amorphous InZnO_x (In/Zn = 1/2), Zn atom (bonded to 4 O; 3.32 Å from the defect) at an O vacancy (charge +2; the missing O was bonded to 1 In and 3 Zn; nearest metals Zn at 1.8 Å, In at 2.5 Å, Zn at 2.5 Å, Zn at 2.6 Å and In at 3.3 Å) by HSE06 on r2SCAN geometries (remark: such values missed their lab check; a learned potential made the glass; includes a lasting rearrangement of the glass) → ⁶⁷Zn quadrupolar coupling constant C_Q -13.8 MHz
amorphous InGaZnO_x (In/Ga/Zn molar ratio 2/1/3), Zn atom (bonded to 4 O; to 5 O without the defect; 2.45 Å from the defect) at an O vacancy holding one H (charge +1; as H on metal; the missing O was bonded to 3 In and 1 Zn; nearest metals In at 2.0 Å, In at 2.1 Å, Zn at 2.5 Å, In at 2.6 Å and Zn at 3.2 Å) by r2SCAN meta-GGA (remark: such values missed their lab check; a learned potential made the glass) → ⁶⁷Zn quadrupolar coupling constant C_Q 18.2 MHz, electric field gradient asymmetry parameter 0.37